Computed values

[rev-vdW-DF2] the reaction HCHO* → HCO* + H* on Rh(111) precovered with 1.9 acac per nm², 1.57 nm² cell, acac: acetylacetonate (remark: not checked against measurements): energy of reaction with all species adsorbed separately = -0.37 eV
[harmonic transition-state theory on rev-vdW-DF2] SiI(ads) + H(ads) → HI(ads) + Si(ads) on Si-terminated HfSi(210) (axes b < c < a) (remark: this method missed its lab check on barriers; the path's real top is probably higher; only an estimate, as no saddle converged): log10 of the forward reaction rate per site in s⁻¹ at unit coverages and 200 °C = 1.1, log10 of the forward reaction rate per site in s⁻¹ at unit coverages and 300 °C = 3.2, log10 of the forward reaction rate per site in s⁻¹ at unit coverages and 400 °C = 4.7, base-10 logarithm of the per-site reverse rate constant in s⁻¹ at 300 °C and unit coverages = 11.0
[harmonic transition-state theory on RPBE//rev-vdW-DF2] ZrBr₄* + AlCl₃* → AlBrCl₃* + ZrBr₃* on the Al-terminated (110) surface of D0₂₃ ZrAl₃ (remark: a lower path, on which other bonds change too, may exist; a reactant or product has no intact minimum): log10 of the forward reaction rate per site in s⁻¹ at unit coverages and 200 °C = -11.5, log10 of the forward reaction rate per site in s⁻¹ at unit coverages and 300 °C = -7.2, log10 of the forward reaction rate per site in s⁻¹ at unit coverages and 400 °C = -4.2
[optB86b-vdW on r²SCAN geometries] NbAl₃ (I4/mmm, tetragonal), Sb_Nb center, rich limits set by the pure elements or spontaneous vacancies, ignoring other compounds (remark: not checked against measurements): solution energy of Sb under Nb-rich conditions, relative to bulk Sb = 4.89 eV, solution energy of Sb under Al-rich conditions, relative to bulk Sb = 3.21 eV
[r²SCAN] beta-Si₃N₄, C_Si–Mg_Si complex, in its lowest form at each charge (remark: not checked against measurements): (-1/-2) double acceptor level above the valence band = 1.66 eV, pressure coefficient of the (-1/-2) transition level relative to the valence band maximum = 3 meV/GPa, pressure coefficient of the energy separation from the (-1/-2) level up to the CBM = 12 meV/GPa
[rev-vdW-DF2] Ir(111) with fcc-site O at one-quarter-monolayer coverage in a (2×2) arrangement, band of the symmetric C-H stretch of CH2 bonded to C and Ir (one mode per cell) at the reacting site after the step Ru(EtCp)2 → C14H17Ru* + H* (Ru(EtCp)2 dissociates at a C-H bond of an ethyl's CH3), 1.0 nm² cell (remark: such values missed their lab check in r2SCAN+rVV10; the product may have lower forms): ω_harm = 2927 1/cm
[optB88-vdW on rev-vdW-DF2 geometries] clean cobalt (0001) surface, ordered monolayer of the sulfonic acid C10H5F17O3S (R-SO3H → RSO3* + ½ H2, R = 1H,1H,2H,2H-perfluorodecyl), 2.72 molecules per nm², 1 per cell (remark: this kind of calculation missed its lab check; such changes were mostly too negative; noisy by about 0.05 eV): work function shift relative to the uncoated surface = -0.81 eV
[harmonic transition-state theory on rev-vdW-DF2] dissociation of adsorbed HCOOH to adsorbed HCO and OH on the Mo(321) surface with CH₂CHCH₂ preadsorbed at a coverage of 2.7 nm⁻², 1.11 nm² cell (remark: this method missed its lab check on clean surfaces' barriers): 200 °C forward rate constant, log10(k/s⁻¹) = 10.1, 300 °C forward rate constant, log10(k/s⁻¹) = 10.6, 400 °C forward rate constant, log10(k/s⁻¹) = 10.9, base-10 logarithm of the per-site reverse rate constant in s⁻¹ at 300 °C and unit coverages = -3.0
[HSE06 on r²SCAN geometries] amorphous InZnO_x (In/Zn = 5/1), O atom (bonded to 4 In; 2.82 Å from the defect) at interstitial H (charge -1; as H on metal; nearest metals In at 1.8 Å, In at 2.1 Å, In at 2.8 Å, In at 3.1 Å and In at 3.2 Å) (remark: such values missed their lab check; a learned potential made the glass; usually not the lowest form at this charge): ¹⁷O quadrupole coupling constant (C_Q) = -2.69 MHz
[GGA-PBEsol] single Mg adatom on clean InAs(110) (remark: the same calculation in r2SCAN+rVV10 missed its lab check on barriers; the adatom is metastable, as it's lower once it enters or rearranges the surface): minimum activation energy for surface diffusion by hopping = 0.650 eV, ΔE_hop, second easiest direction = 1.071 eV
[PBEsol on r²SCAN+rVV10 geometries] bulk zinc blende (F-43m) GaN (remark: not checked against measurements): excess energy over wurtzite bulk (P63mc) = 11.9 meV per cation
[DD-PBE0 on HSE06 geometries] monoclinic ZrO₂ (P2₁/c, monoclinic), La_Zr–Ti_Zr complex, charge -2, spin 1/2, about C1 symmetry: summed spin population Σρ(La) = 0.00 electrons, summed spin population Σρ(O) = 0.08 electrons, summed spin population Σρ(Ti) = 0.89 electrons, summed spin population Σρ(Zr) = 0.03 electrons
[r²SCAN-D4//ωB97X-D3(BJ)] the gas-phase ligand exchange MoO2F2 + Al(N(CH3)2)3 → MoO2(N(CH3)2)F + Al(N(CH3)2)2F (remark: not checked against measurements): molar reaction enthalpy Δ_rH at T = 298 K = -87.3 kJ mol⁻¹
[HSE06 on r²SCAN geometries] GaAs (F-43m), interstitial Zn at the Ga core of the Lomer edge dislocation, Burgers vector 1/2⟨110⟩, line along ⟨110⟩, glide plane (001), core structure: 5/7 ring, one defect per 16.0 Å of line (remark: the same calculation in r2SCAN missed its lab check in Si; may be much too strong, as the cell's other dislocations add to the shear; includes the potential of a charged line, which depends on the cell; the crystal between the cell's cores is strongly sheared): binding energy to the dislocation in charge state +2 (positive = attractive) = 1.44 eV
[r²SCAN with semicore states] amorphous 1:4:1 indium-gallium-zinc oxide, O atom (bonded to 1 In and 2 Ga at 1.83 to 2.27 Å), defect-free, quenched sample 5 (remark: such values missed their lab check; a learned potential made the glass): ¹⁷O quadrupole coupling constant (C_Q) = 5.45 MHz
[GGA-PBEsol] BaZrO₃ (perovskite) with vacancy concentrations of 1/8 V_Zr and 2/8 V_O per formula unit, lowest arrangement found, stress-free, space group Pm, pseudocubic axes a ≤ b ≤ c (remark: not checked against measurements; its symmetry isn't settled; includes local shifts around the defects): mean polar off-centring of zirconium along the a axis = 0.043 Å, mean polar off-centring of zirconium along the b axis = 0.061 Å, mean polar off-centring of zirconium along the c axis = 0.000 Å
[r²SCAN] Os (P63/mmc), interstitial N, most stable site, N next to 4 Os, N taken from N2 gas (remark: this method missed its lab check on heats of solution): solution energy without ZPE correction = 3.27 eV, dissolution energy including zero-point vibrational energy = 3.34 eV
[r²SCAN with half a core hole] amorphous 2:1:3 indium-gallium-zinc oxide, O atom (neighbours In at 2.03 Å (which has 6 O), In at 2.19 Å (6 O), In at 2.20 Å (6 O), In at 2.35 Å (5 O)), defect-free, quenched sample 2, 1 eV broadening, energy scale calibrated to ZnO's measured peak (remark: not checked against measurements; a learned potential made the glass): O K-edge XANES peak height (absolute cross section, peak 1 of 3) = 1.15 Mb, O K-edge absorption cross section at the 2nd of 3 peaks = 1.00 Mb, O K-edge XANES peak cross-section (peak 3 of 3) = 0.77 Mb
[collision-limit rate theory on PBE0-D3(BJ)//ωB97X-D3(BJ)] the gas-phase protolysis Hf(NH2)3F + NH3 → Hf(NH2)4 + HF (remark: the same calculation in ωB97M-V missed its lab check on rates; no saddle was found, and the real rate may be far lower): decadic logarithm of an upper limit on the reaction rate constant in cm³ per molecule per second at 100 °C in the high-pressure limit = -26.2, decadic logarithm of an upper limit on the reaction rate constant in cm³ per molecule per second at 200 °C in the high-pressure limit = -22.6, decadic logarithm of an upper limit on the reaction rate constant in cm³ per molecule per second at 300 °C in the high-pressure limit = -20.2, decadic logarithm of an upper limit on the reaction rate constant in cm³ per molecule per second at 400 °C in the high-pressure limit = -18.5
[r²SCAN molecular dynamics] α-quartz SiO₂(0001) with a geminal-silanol density of 9.7 nm⁻², plus 0.7 HF/nm², recoil ejection of H2O from the surface, kick along the outward normal to the group H2O as a whole, which has no covalent bonds to the surface and whose O lies 0.68 Å below the highest atom, 1.44 nm² cell at 0 K, one trajectory after a recoil of 0.7894 eV (remark: may be off, as the trajectory didn't conserve energy well): max. H₂O restoring force = 0.38 eV/Å, H₂O displacement along the outward normal at peak force = 0.74 Å, angle of departure from the surface normal as the recoiling H₂O comes clear = 16 deg, parallel kinetic energy E_∥ of H₂O on clearing the surface = 0.02 eV, internal kinetic energy E_kin,int of H₂O on clearing the surface = 0.00 eV, slab kinetic energy as H₂O clears the surface = 0.03 eV
[harmonic transition-state theory on rev-vdW-DF2] reaction AlH3(N(CH3)3)* → AlH3* + N(CH3)3* on Al/Cu-terminated θ-CuAl2(101) (remark: this method missed its lab check on barriers; the barrier may be far too high, as the path may not begin at the reactant's lowest pose; it probably has a faster way to split): base-10 logarithm of the per-site reverse rate constant in s⁻¹ at 300 °C and unit coverages = 7.3, log10 of the reactive sticking probability at 300 °C = -0.1
[r²SCAN] substitutional N on an O site near the amorphous HfO₂/amorphous InGa₃Zn₂O₈ interface, 0.6 Å into the amorphous InGa3Zn2O8 from interface 1 (remark: one site in one model; one charge is only metastable; the glass itself may hold the carrier; includes a wider rearrangement of the stack; the same calculation in HSE06 missed its lab check): E_t − E_v (+2/+1), a-InGa₃Zn₂O₈ = 1.86 eV, E_t − E_v (+1/0), a-InGa₃Zn₂O₈ = 1.99 eV, E_t − E_v (+1/-1), a-InGa₃Zn₂O₈ = 1.81 eV
[r²SCAN] amorphous 1:3:6 indium-gallium-zinc oxide, O atom (bonded to 2 Ga and 1 Zn; 3.45 Å from the defect) at an O vacancy (charge +2; the missing O was bonded to 1 In and 3 Zn; nearest metals Zn at 2.2 Å, Zn at 2.2 Å, Zn at 2.3 Å, In at 2.4 Å and Zn at 3.0 Å) (remark: not checked against measurements; a learned potential made the glass; includes a lasting rearrangement of the glass; without the cell's charged background, about 0.2 eV higher per unit of positive charge; with the core hole its sign may differ): initial-state O 1s core-level binding energy shift relative to the O average in the defect-free film = 0.42 eV, change in the atom's initial-state O 1s binding energy on introducing the defect = 0.19 eV
[GGA-PBEsol] hydroxylated (1̄11)-oriented monoclinic HfO₂ surface with 2.3 × 10¹⁴ terminal and 2.3 × 10¹⁴ bridging OH per cm², band of the antisymmetric Si-Cl stretch of Cl bonded to Hf and Si (mixed with the antisymmetric Hf-O stretch of O bonded to three Hf and Si; one mode per cell) at the reacting site after the step O-H* + Si2Cl6 → O-Si(SiCl3)Cl2* + HCl (SiCl3 = trichlorosilyl), 1.3 nm² cell (remark: not checked against measurements; the product may have lower forms): IR band intensity per simulation cell (electric field along the surface normal) = 1.3 km/mol
[HSE06 on r²SCAN geometries] interstitial Ag in PSG, P/Si = 0.125, charge 0, mean over cells' lowest sites (remark: not checked against measurements; the glass is a bond-switching model): solution energy relative to a free silver atom = 0.15 eV
[r²SCAN with HSE06 band edges] ordered Hf₀.₅Zr₀.₅O₂ (P2₁, monoclinic), Sr_Hf center, an ordered alloy (remark: a further charge may be stable): maximum stable charge state, q_max = 0.00 e, q_min (lowest stable charge state) = -2 e
[DD-RSH-CAM] hafnon (HfSiO₄), Cu_Si center (remark: this method missed its lab check on levels): PL band width W(300 K) for electron capture by the -1 state = 0.83 eV
[HSE] corundum (Al₂O₃), Fe_Al center, charge +1, 2 unpaired electrons: on-site IFC of Fe (softest axis) = 31.4 eV/Å², on-site force constant of Fe along the intermediate principal axis = 33.8 eV/Å², on-site force constant of Fe along the stiffest direction = 36.8 eV/Å²
[r²SCAN+rVV10 on r²SCAN geometries] excess Ru atom in non-crystalline GeSe, charge 0, mean over cells' lowest sites (remark: not checked against measurements; a learned potential made the glass): heat of solution relative to bulk Ru = -0.58 eV, solution energy relative to a free ruthenium atom = -7.25 eV
[HSE06 + one-dimensional multiphonon theory] 4H-SiC (P63mc), B on Si's site next to Mg on Si's site, on the quasi-cubic site of Si and the quasi-cubic site of Si, net spin 2 μB at charge +1 and 3 μB at charge 0 (remark: the spin is unsure; a lower electronic state was found; such values missed their lab check badly, and real capture can be far faster): hole capture cross-section σ_p at room temperature via direct multiphonon emission, defect charge q = 0 before capture = 1.3e-14 cm², hole capture cross-section σ_p at 150 K via direct multiphonon emission, defect charge q = 0 before capture = 1.4e-14 cm², hole capture cross-section σ_p at 450 K via direct multiphonon emission, defect charge q = 0 before capture = 1.4e-14 cm², hole capture coefficient C_p at room temperature by direct multiphonon capture, initial charge state 0 = 1.2e-07 cm³/s, E_a(σ_p) near 300 K, q = 0 before capture = 0.00 eV
[RPBE ΔSCF on r²SCAN+rVV10 geometries] bare Ru(0001) surface, C atom (bonded to 3 H and C; one of 8 alike) of intact adsorbed Ti(OiPr)4, coverage 0.63 per nm² (remark: not checked against measurements): core-level C 1s binding-energy shift (relative to C bonded to 3 H and C in gaseous Ti(OiPr)4, after adding the adsorbate-free surface's work function) = -0.27 eV
[harmonic transition-state theory on optB88-vdW//rev-vdW-DF2] reaction ScCp2Cl* + Si* → ScCp2* + SiCl* on Sc/Si-terminated ScSi(010) (axes c < a < b) (remark: the same calculation in rev-vdW-DF2 missed its lab check on barriers; a bond is so stretched that an adsorbate may be little more than its pieces; no saddle, and the path may rise further): base-10 logarithm of the per-site reverse rate constant in s⁻¹ at 300 °C and unit coverages = -0.3